First-principles data

| Compound | Symmetry | System | Functional | Remark | Result |
|---|---|---|---|---|---|
| tetragonal Mg<sub>3</sub>BN<sub>3</sub> | P4/mmm | (110) surface plane, 6.5-Å-thick slab | TPSS | - | theoretical VBM–CBM gap 0.79 eV |
| A15 Nb3Al | Pm-3n | Mo substituting for Nb, 1 in 24 | BEEF-vdW | - | near-Fermi-level density of states (DOS, window half-width ≈ 0.4 eV) 1.251 states/eV per atom |
| rhombohedral Sr4AuN2I | R-3m | neutral V_Sr defect (site 2 of 2), relative to the pure elements, supercell of 32 atoms | PET-OMat-S (machine-learned potential) | - | ΔE<sub>f</sub> 3.75 eV |
| monoclinic LiLa<sub>2</sub>SbO<sub>6</sub> | P2<sub>1</sub>/c | neutral H in an interstitial position (H<sub>i</sub>), supercell size: 40 atoms, reference: pure elements | GAM | doubtful: it includes the strain energy of another functional's geometry | ΔE<sub>f</sub> 2.13 eV |